compound & case & functional & remark & activation energy of permeability (peak of the lowest-barrier path across the glass, gas-phase reference) [eV] & ETS − E_min for diffusion (TS: highest point of the easiest path through the glass, min: lowest-energy site) [eV] \\
\hline
TiSi2O6 (amorphous) & one CO2 molecule, at one cell's bottleneck, in a ring of 1 Ti, 7 Si and 8 O atoms, centred 1.98 Å from the nearest atom of the undisturbed glass, closest contact C to O 2.42 Å & rev-vdW-DF2 on r²SCAN+rVV10 geometries & not checked against measurements; a learned potential made the glass; for the intact gas, which may also react with the glass & 1.24 & 1.57 \\